WC run on monoclinic ordered Hg0.5Zn0.5S (Cm, #8) (remark: doubtful: it includes the strain energy of another functional's geometry) finished: energy of formation = -0.48 eV per atom
revTPSS run on orthorhombic W2MoSe9 (Cmmm, #65) (remark: doubtful: it includes the strain energy of another functional's geometry) finished: energy of formation = 0.21 eV per atom
PET-OMAD-S (machine-learned potential) run on hexagonal zinc germanium dinitride (ZnGeN2) (P-6m2, #187) (remark: doubtful: it includes the strain energy of another functional's geometry) finished: energy of formation = 0.61 eV per atom
DFT (r2SCAN) run on rhombohedral H2GeMoO6 (R-3, #148) finished: energy of formation = -1.34 eV per atom